Crystal	Case	Method	Remark	Lower limit of the base-10 logarithm of the rate of uptake on oxidised Mo relative to that on SiO₂ at 250 °C	Lower limit of the base-10 logarithm of the rate of uptake on oxidised Mo relative to that on SiO₂ at 350 °C	Upper bound on log10(rox-Mo/r_SiO₂) at 250 °C	Upper bound on log10(rox-Mo/r_SiO₂) at 350 °C
amorphous MoO3 with 4.1 OH per nm² (a model of molybdenum's native oxide) versus amorphous SiO2 with 4.1 OH per nm²	initial uptake of tricarbonyl(trimethylenemethane)ruthenium after the inhibitor trimethoxy(propyl)silane (100 Pa; a layer with a one-molecule gap in each cell wherever it stays), precursor at 10 Pa	transition-state theory on rev-vdW-DF2//r2SCAN+rVV10 (no better than guessing on published processes)	this method missed its lab check on sticking probabilities; first steps on ideal surfaces, not a film's selectivity; one patch of a glass that a learned potential made; the limits are for a further step that takes 1 s or no time; the reference surface relaxed to a lower form; the slab has a lower form; this approach missed its lab check on selectivity; uptake on oxidised Mo is rough	-0.1	-2.0	4.0	5.6